DFT results

Formula; Symmetry; System; Method; Remark; Result
CuAlTe2; Pm; -; HSE06+D3; doubtful; frequency of the lowest Γ-point optical mode (negative values denote imaginary frequencies) 29.10 1/cm
niobium gallium carbide MAX phase; No. 194; under biaxial strain of -0.75% in the (0001) plane; hybrid DFT (HSE06); -; frequency of the lowest Γ-point optical mode (negative values denote imaginary frequencies) 83.84 1/cm
Cs2VI3F; Immm; +3% uniaxial strain along [010]; DFT (PBEsol); -; frequency of the lowest Γ-point optical mode (negative values denote imaginary frequencies) 24.96 1/cm
CdKLiSe2; No. 156; -; PET-MAD-S 1.6 (machine-learned potential); -; "frequency of the lowest Γ-point optical mode (negative values denote imaginary frequencies) 64.76 1/cm; Tr(κL)/3 at room temperature 2.107 W/(m K); lattice thermal conductivity perpendicular to the c axis at room temperature 2.552 W/(m K); κL along the c axis at room temperature 1.217 W/(m K); Tr(κL)/3 at room temperature with zero isotopic mass variance 2.135 W/(m K)"
AuCs3SSe; No. 161; -; DFT (PBEsol); -; "frequency of the lowest Γ-point optical mode (negative values denote imaginary frequencies) 38.07 1/cm; orientationally averaged electronic relative permittivity εr,∞ 3.858; zero-frequency electronic refractive index (directional average) 1.964; double refraction (ne − no) 0.274"
niobium disulfide; No. 160; at the lattice parameters of NbSe2; rVV10; -; frequency of the lowest Γ-point optical mode (negative values denote imaginary frequencies) 173.8 1/cm
Co2GeMn; No. 225; under biaxial strain of -3% in the (001) plane; hybrid DFT (HSE06); -; frequency of the lowest Γ-point optical mode (negative values denote imaginary frequencies) 213.3 1/cm
AlGaNP; No. 26; -; DFT (PBEsol); -; frequency of the lowest Γ-point optical mode (negative values denote imaginary frequencies) 103.4 1/cm
La4NiIn3; Pmm2; -; DFT (r2SCAN); -; frequency of the lowest Γ-point optical mode (negative values denote imaginary frequencies) -30.67 1/cm
NNi2Si2Sr; No. 139; -; MACE-MPA-0 (machine-learned potential); -; frequency of the lowest Γ-point optical mode (negative values denote imaginary frequencies) 108.1 1/cm
Au2GaNi; No. 123; at the lattice parameters of Ir2NiGa; hybrid DFT (HSE06); -; frequency of the lowest Γ-point optical mode (negative values denote imaginary frequencies) -31.46 1/cm
AlRu5W2; No. 38; -; DFT (PBEsol); -; "frequency of the lowest Γ-point optical mode (negative values denote imaginary frequencies) 83.68 1/cm; λ 0.524; electron mean free path (EMFP) at room temperature 3.068 nm"